Simulation summary

PBEsol ΔSCF on r²SCAN geometries run on zinc-blende ZnS (F-43m), Na on Zn's site, charge -1, atom: Zn with 4 S at 2.28 to 2.35 Å, 3.8 Å from the defect (remark: such values missed their lab check, which had only other elements) finished: E_B(Zn 2p) − E_B(Zn 2p, perfect crystal) = -0.43 eV
r²SCAN ΔSCF run on amorphous In-Ga-Zn oxide (In:Ga:Zn = 4:2:3), Zn atom (neighbours O at 1.91, 1.97 and 2.14 Å; H at 1.64 Å; nearest metal In at 3.03 Å; 1.64 Å from the defect) at an O vacancy holding one H (charge -1; as H on metal; the missing O was bonded to 1 In, 1 Ga and 2 Zn; nearest metals Zn at 1.6 Å, Ga at 1.7 Å, Zn at 2.0 Å, In at 2.6 Å and Zn at 3.2 Å) (remark: not checked against measurements; a learned potential made the glass; it may ionize in a larger cell; metals trap two of the electrons, and in HSE06 such forms are almost never as stable as charge +1; without the cell's charged background, about 0.2 eV higher per unit of positive charge) finished: Zn 2p core-level binding energy shift relative to the Zn average in the defect-free film = 0.15 eV
r²SCAN ΔSCF run on amorphous In-Ga-Zn oxide (In:Ga:Zn = 1:4:1), Zn atom (neighbours O at 1.90, 1.95, 2.01, 2.24 and 2.33 Å; nearest metal Ga at 2.83 Å), defect-free, quenched sample 8 (remark: not checked against measurements; a learned potential made the glass) finished: Zn 2p core-level binding energy shift relative to the Zn average in the defect-free film = -0.47 eV
HSE06 ΔSCF on r²SCAN geometries run on amorphous ternary oxide containing gallium and zinc in a mole ratio of 1 to 5, Zn atom (with a share of the trapped electrons; neighbours O at 2.02, 2.03 and 2.24 Å; nearest metal Zn at 2.45 Å; 3.75 Å from the defect) at interstitial H (charge -1; as a hydroxyl; nearest metals Ga at 2.4 Å, Zn at 2.6 Å, Zn at 2.7 Å, Zn at 2.8 Å and Zn at 2.8 Å) (remark: not checked against measurements; a learned potential made the glass; metals trap two of the electrons, and in HSE06 such forms are almost never as stable as charge +1; includes a lasting rearrangement of the glass; without the cell's charged background, about 0.2 eV higher per unit of positive charge) finished: Zn 2p core-level binding energy shift relative to the Zn average in the defect-free film = -0.14 eV
HSE06 ΔSCF on r²SCAN geometries run on amorphous ternary oxide containing indium and zinc in a mole ratio of 1 to 3, Zn atom (neighbours O at 1.88, 1.90 and 1.93 Å; nearest metal Zn at 2.95 Å; 2.45 Å from the defect) at an O vacancy (charge +2; the missing O was bonded to 4 Zn; nearest metals Zn at 1.9 Å, Zn at 2.1 Å, Zn at 2.4 Å, Zn at 2.9 Å and Zn at 2.9 Å) (remark: not checked against measurements; a learned potential made the glass; without the cell's charged background, about 0.2 eV higher per unit of positive charge) finished: Zn 2p core-level binding energy shift relative to the Zn average in the defect-free film = 0.70 eV
r²SCAN ΔSCF run on amorphous In-Ga-Zn oxide (In:Ga:Zn = 10:1:1), Zn atom (neighbours O at 2.09, 2.11, 2.13, 2.17 and 2.40 Å; H at 1.78 Å; nearest metal Zn at 2.78 Å; 1.78 Å from the defect) at interstitial H (charge -1; as H on metal; nearest metals Zn at 1.8 Å, In at 1.9 Å, In at 2.9 Å, In at 3.3 Å and In at 3.4 Å) (remark: not checked against measurements; a learned potential made the glass; the structure isn't a minimum in HSE06; usually not the lowest form at this charge; without the cell's charged background, about 0.2 eV higher per unit of positive charge) finished: Zn 2p core-level binding energy shift relative to the Zn average in the defect-free film = -0.25 eV
LAK ΔSCF on r²SCAN geometries run on amorphous InGaZnO_x (In/Ga/Zn molar ratio 1/1/4), Zn atom (with a share of the trapped electrons; neighbours O at 2.03, 2.03 and 2.10 Å; nearest metal Ga at 2.49 Å; 1.74 Å from the defect) at an O vacancy holding one H (charge -1; as H on metal; the missing O was bonded to 1 Ga and 2 Zn; nearest metals Ga at 1.6 Å, Zn at 1.7 Å, Zn at 2.3 Å, Zn at 3.1 Å and Zn at 3.2 Å) (remark: not checked against measurements; a learned potential made the glass; metals trap two of the electrons, and in HSE06 such forms are almost never as stable as charge +1; without the cell's charged background, about 0.2 eV higher per unit of positive charge) finished: Zn 2p core-level binding energy shift relative to the Zn average in the defect-free film = -0.04 eV
PBEsol ΔSCF on HSE06 geometries run on amorphous InGaZn4O7 with an amorphous Al2O3 overlayer, Zn atom (bonded to 1 N at 1.88 Å and 2 O at 1.96 to 2.11 Å; bonded to the added N; 2.8 Å into the amorphous InGaZn4O7 from the interface) at an O vacancy with added N (charge -1; 2.1 Å into the amorphous InGaZn4O7 from the interface) in a stack (remark: atoms' shifts narrowly missed their lab check; one small model of the interface) finished: change in the same atom's Zn 2p binding energy on introducing the defect = -0.72 eV, initial-state Zn 2p binding energy shift relative to the same atom in the defect-free structure = -0.39 eV, screening part of the defect-induced Zn 2p core-level shift (same atom, with vs. without the defect) = -0.33 eV
LAK ΔSCF on r²SCAN geometries run on amorphous In-Ga-Zn oxide (In:Ga:Zn = 1:3:2), Zn atom (with a share of the trapped electrons; neighbours O at 1.97, 1.98 and 2.19 Å; nearest metal In at 2.62 Å; 2.77 Å from the defect) at interstitial H (charge -1; as a hydroxyl; nearest metals Zn at 2.4 Å, Ga at 2.4 Å, In at 2.7 Å, Zn at 2.8 Å and Zn at 2.8 Å) (remark: not checked against measurements; a learned potential made the glass; metals trap two of the electrons, and in HSE06 such forms are almost never as stable as charge +1; without the cell's charged background, about 0.2 eV higher per unit of positive charge) finished: Zn 2p core-level binding energy shift relative to the Zn average in the defect-free film = -0.09 eV
r²SCAN ΔSCF run on amorphous InGaZnO_x (In/Ga/Zn molar ratio 3/1/2), Zn atom (neighbours O at 1.90, 1.90 and 1.94 Å; H at 1.84 Å; nearest metal Ga at 2.92 Å; 1.84 Å from the defect) at an O vacancy holding two H (charge +2; as one H on metal and a hydroxyl; the missing O was bonded to 1 In and 2 Zn; nearest metals Zn at 1.9 Å, Zn at 2.0 Å, In at 2.1 Å, In at 3.3 Å and Ga at 3.4 Å) (remark: not checked against measurements; a learned potential made the glass; without the cell's charged background, about 0.2 eV higher per unit of positive charge) finished: Zn 2p core-level binding energy shift relative to the Zn average in the defect-free film = 0.43 eV
HSE06 ΔSCF on r²SCAN geometries run on amorphous InGaZnO_x (In/Ga/Zn molar ratio 2/1/2), random atom, free of defects (remark: not checked against measurements; a learned potential made the glass) finished: ΔE_B(Zn 2p) relative to the Zn average in the defect-free film (mean of 14 sites) = 0.01 eV, Zn 2p BE shift vs. the defect-free film's Zn mean (lowest of 14 sites) = -0.36 eV, XPS binding-energy shift of Zn 2p from the zinc average in the defect-free film (highest value among 14 sites) = 0.40 eV, 1σ scatter in ΔE_B(Zn 2p) over 14 sites = 0.21 eV, Zn 2p XPS binding-energy shift from the element's average in the defect-free film (mean over the 9 sites 4-fold coordinated by O) = 0.05 eV, Zn 2p XPS binding-energy shift from the element's average in the defect-free film (mean over the 5 sites 5-fold coordinated by O) = -0.06 eV
HSE06 ΔSCF on r²SCAN geometries run on amorphous ternary oxide containing indium and zinc in a mole ratio of 1 to 5, metal with a share of the trapped electrons at an O vacancy (charge 0) (remark: not checked against measurements; a learned potential made the glass; some sites may ionize in a larger cell; some sites include a lasting rearrangement of the glass) finished: mean shift in Zn 2p core-electron binding energy (ΔCEBE) across 29 sites where the atom is zinc, measured from that element's average in the defect-free film = 0.02 eV, minimum Zn 2p core-level binding-energy shift over 29 Zn sites (relative to the Zn mean in the defect-free film) = -0.65 eV, Zn 2p BE shift vs. the defect-free film's Zn mean (highest of 29 sites occupied by Zn) = 0.73 eV, intersite spread in the chemical shift of the Zn 2p photoelectron binding energy (1σ, restricted to the 29 sites where that atom is Zn) = 0.34 eV, Zn 2p XPS binding-energy shift from the element's average in the defect-free film (mean over the 4 sites 2-fold coordinated by O) = 0.55 eV, Zn 2p XPS binding-energy shift from the element's average in the defect-free film (mean over the 25 sites 3-fold coordinated by O) = -0.06 eV